Computed values

formula	system	theory	remark	result
amorphous In-Ga-Zn oxide (In:Ga:Zn = 10:1:1)	In atom (bonded to 4 O; to 5 O without the defect; 2.51 Å from the defect) at an O vacancy holding two H (charge +2; as one H on metal and a hydroxyl; the missing O was bonded to 3 In and 1 Ga; nearest metals Ga at 1.8 Å, In at 2.2 Å, In at 2.5 Å, In at 2.8 Å and In at 3.6 Å)	r2SCAN meta-GGA	such values missed their lab check, which had only other elements; a learned potential made the glass; includes a lasting rearrangement of the glass	quadrupole coupling constant C_Q of ¹¹⁵In 252 MHz; asymmetry parameter of the nuclear quadrupole interaction 0.49
amorphous In-Zn oxide (In:Zn = 5:1)	In atom (bonded to 5 O and 1 H; to 6 O without the defect; 1.89 Å from the defect) at interstitial H (charge -1; as H on metal; nearest metals In at 1.8 Å, In at 1.9 Å, In at 3.0 Å, In at 3.5 Å and Zn at 3.6 Å)	r2SCAN meta-GGA	such values missed their lab check, which had only other elements; a learned potential made the glass; usually not the lowest form at this charge; the sign means little, as η is near 1	quadrupole coupling constant C_Q of ¹¹⁵In -201 MHz; asymmetry parameter of the nuclear quadrupole interaction 0.97
amorphous In-Zn-O with In:Zn = 1:2	In atom (bonded to 5 O; 2.64 Å from the defect) at an O vacancy holding two H (charge +2; as one H on metal and a hydroxyl; the missing O was bonded to 2 In and 2 Zn; nearest metals Zn at 1.9 Å, In at 2.4 Å, Zn at 2.7 Å, In at 2.7 Å and Zn at 3.1 Å)	LAK on r²SCAN geometries	such values missed their lab check, which had only other elements; a learned potential made the glass	quadrupole coupling constant C_Q of ¹¹⁵In -163 MHz
amorphous In-Ga oxide (In:Ga = 3:1)	In atom (bonded to 6 O at 2.12 to 2.36 Å), defect-free, quenched sample 5	r²SCAN with semicore states	such values missed their lab check, which had only other elements; a learned potential made the glass	quadrupole coupling constant C_Q of ¹¹⁵In -169 MHz